Computed values

We ran optB88-vdW on hexagonal WSTe (space group P-6m2) (+3.6% axial strain along [11-20] at fixed cross-section) (remark: doubtful: it includes the strain energy of another functional's geometry) and found that its energy relative to the unstrained cell is -12.23 meV/atom.

When BiVN2F2 (space group Cmmm) (+6.75% shear strain between [001] and [100]) is calculated with PBE, the magnetic moment is 0.2 μB per atom.

We ran HSE06 on a sheet of ZrTiSnSe6 (-1.2% biaxial strain in its plane) and found that its calculated smallest direct gap is 1.186 eV.

We ran PBE on monoclinic Al6AsP2Sb3 (space group Cm) and found that its lattice constant a is 7.219 Å, its lattice constant b is 12.51 Å, its lattice constant c is 7.247 Å, its density is 3.573 g/cm³, its mean distance to the nearest neighbour is 2.483 Å and its β of the conventional cell is 109.4 °.

When tetragonal YbPd2Pb2 (space group I4/mmm) is calculated with PBEsol, the volume is 24 Å³ per atom.

When rhombohedral ordered Ge0.1Si0.9 (space group R3m) ((0001) plane strained biaxially by -3%) is calculated with LDA, the strain normal to the (0001) plane is 1.454 %.

When Co3Ni2Si10 (space group C2/m) is calculated with MACE-MPA-0 (machine-learned potential), the shear modulus (Hill average) is 67.95 GPa, the Young's modulus (Hill average) is 182.2 GPa, the Poisson's ratio (Hill average) is 0.341, the longitudinal speed of sound in a polycrystal is 7.608 km/s, the transverse speed of sound in a polycrystal is 3.740 km/s and the elastic Debye temperature is 530.3 K.

When orthorhombic Bi2Se3 (space group Pnma) (6 GPa) is calculated with LDA, the electron effective mass is 0.26 electron masses. In experiments on Bi2Se3 (trigonal, R-3m) at ambient pressure, the electron mass is 0.15 m_e (density-of-states).